1. monoclinic CrBrCl [C2/c, No. 15]: r2SCAN+U formation energy -1.16 eV per atom
2. cubic osmium tin silicide (Os$_3$Sn$_3$Si$_4$) [Im$\bar{3}$m, No. 229]: GGA-PBE formation energy -0.11 eV per atom